Computed values

## AlN [P63mc], perfect basal screw dislocation, Burgers vector 1/3⟨11-20⟩, line along ⟨11-20⟩, core structure: glide set, reconstructed with a double period, dipole array with cores 15 Å apart
r2SCAN meta-GGA results
remark: not checked against measurements
shortest Al–N bond in the dislocation core: 1.83 angstrom
upper limit of the aluminum–nitrogen bond lengths at the core: 2.02 angstrom
d(N-N) at the dislocation core: 1.62 angstrom
d(Al-Al) at the dislocation core: 2.64 angstrom